Simulation summary

1. Si0.5Ge0.5(100)-p(2×2) (clean, asymmetric-dimer model), O atom (bonded to Mo) of intact adsorbed MoO2Cl2, θ = 0.82 nm⁻²: r²SCAN on r²SCAN+rVV10 geometries (remark: one random arrangement of the alloy; at best metastable, as a reacted form is lower; less sure, as electrons probably drifted into a level that the hole pulls down) final-state Bader charge of O, including the core-hole charge -0.51 e, core-hole-induced increase in the adsorbate's Bader electron count (overestimates CT) 0.63